{"formula": "ordered SrZr₀.₅Hf₀.₅O₃", "sg": "#127", "xc": "DFT-PBEsol", "relative energy vs. I4/m ordering [meV per atom]": 0.118}
{"formula": "ordered SrZr₀.₅Ti₀.₅O₃", "sg": "#124", "xc": "LAK", "remark": "doubtful: it includes the strain energy of another functional's geometry", "relative energy vs. I4/m ordering [meV per atom]": 13.55}